{"formula": "ordered W₀.₅Mo₀.₅Te₂", "sg": "#11", "case": "+2.4% equibiaxial strain in (001)", "xc": "optB88-vdW", "D(E) averaged from about 0.4 eV below to about 0.4 eV above E_F [states/eV per atom]": 0.364}
{"formula": "Sr₅Si₃ (strontium silicide)", "sg": "#140", "xc": "PBE", "remark": "doubtful", "D(E) averaged from about 0.4 eV below to about 0.4 eV above E_F [states/eV per atom]": 0.486}
{"formula": "MnCoNi2", "sg": "Pmmm", "case": "-1% uniaxial strain along [001]", "xc": "AM05", "D(E) averaged from about 0.4 eV below to about 0.4 eV above E_F [states/eV per atom]": 1.297, "maximum site-projected spin moment [μ_B]": 2.798}
{"formula": "Co2Al5", "sg": "P63/mmc", "xc": "SCAN", "D(E) averaged from about 0.4 eV below to about 0.4 eV above E_F [states/eV per atom]": 0.247}
{"formula": "CoCu₂Ag₃In₆ intermetallic", "sg": "#10", "xc": "r2SCAN", "D(E) averaged from about 0.4 eV below to about 0.4 eV above E_F [states/eV per atom]": 0.406}
{"formula": "TaSi₃C₄", "sg": "#156", "case": "[112̄0] axis strained uniaxially by +1.5%", "xc": "GFN1-xTB (tight binding)", "D(E) averaged from about 0.4 eV below to about 0.4 eV above E_F [states/eV per atom]": 0.265}
{"formula": "Mg₄As₂O₉", "sg": "#147", "case": "ordering with P3̄ symmetry, 25% of pairs unlike", "xc": "PBE", "D(E) averaged from about 0.4 eV below to about 0.4 eV above E_F [states/eV per atom]": 0.480, "total energy with respect to the P3̄c1 configuration with 50% unlike-atom pairs [meV per atom]": 314.5}
{"formula": "MoNb₅C₃B₃", "sg": "#156", "case": "at p = 7.5 GPa", "xc": "PW91", "D(E) averaged from about 0.4 eV below to about 0.4 eV above E_F [states/eV per atom]": 0.430}